Computed values

According to GGA-PBEsol, the (110) surface of CdZnTe2 [I-42d] (8.9 Å film) has a CBM depth below vacuum of 3.64 eV.
At the HSE06@PBE level, a (001)-oriented K2NiF4-type SnBa₂O₄ surface (d_slab = 6.6 Å) shows a CBM depth below vacuum of 1.15 eV.
At the GGA-PBEsol level, a (112̄0)-oriented HgCdSSe surface [R3m] (d_slab = 4.2 Å) shows a CBM depth below vacuum of 4.09 eV.
According to r²SCAN, a 2D sheet of CdI2-type SnSe₂ (2 layers thick) has a CBM depth below vacuum of 5.33 eV. When SnSe2 (P-3m1) is measured, the electron affinity is 5.18 eV (n-type).
According to DFT-LDA, a 2D sheet of Sb₂Se₃ [Pnma] (2 layers thick) has a CBM depth below vacuum of 4.41 eV. Measurements on Sb2Se3 (Pnma) find an electron affinity of 4.15 eV.
At the r2SCAN+rVV10 level, a (101̄0)-oriented AlInO₃ surface [P6₃/mmc] (d_slab = 8.5 Å) shows a CBM depth below vacuum of 3.97 eV.
At the r²SCAN level, the (110) surface of zinc-blende GaN [F-43m] (6.4 Å film) shows a CBM depth below vacuum of 4.17 eV. When GaN (wurtzite, P63mc) is measured, the electron affinity is 4.1 eV (298 K).
According to GGA-PBE, a (112̄0)-oriented GaInP₂ surface [P3m1] (d_slab = 8.1 Å) has a CBM depth below vacuum of 3.76 eV.
At the DFT-LDA level, a 2D sheet of Sb₄Se₃Te₃ [C2/m] (2 layers thick) shows a CBM depth below vacuum of 4.91 eV.
According to GGA-PBEsol, a (101̄0)-oriented wurtzite AlN surface [P6₃mc] (d_slab = 8.1 Å) has a CBM depth below vacuum of 3.12 eV. Measurements on AlN (P63mc) find an electron affinity of 1.9 eV.
At the GGA-PBEsol level, a (010)-oriented Y₂O₃ surface [Pccn] (d_slab = 6.1 Å) shows a CBM depth below vacuum of 3.07 eV. Experiment gives Y2O3 (Ia-3) an electron affinity of 1.84 eV.
At the HSE06@PBE level, a (110)-oriented ZB GaAs surface (d_slab = 6.0 Å) shows a CBM depth below vacuum of 4.52 eV. Experiment gives it an electron affinity of 4.07 eV (single crystal, (110) face, photoelectric threshold minus gap).
According to GGA-PBEsol, a (001)-oriented rock-salt PbSe surface [Fm3̄m] (d_slab = 6.2 Å) has a CBM depth below vacuum of 3.28 eV. As measured, PbSe (Fm-3m) has an electron affinity of 4.2 eV.
According to GGA-PBE, a (100)-oriented Ge₂Si surface [C2/m] (11.9 Å film with H-terminated surfaces) has a CBM depth below vacuum of 3.37 eV.
According to HSE06@PBE, a 2D sheet of BiSbTe₃ [P2₁/m] (2 layers thick) has a CBM depth below vacuum of 4.16 eV.
According to GGA-PBEsol, a (010)-oriented Ga₃P₂As surface [Imm2] (d_slab = 11.7 Å) has a CBM depth below vacuum of 4.29 eV.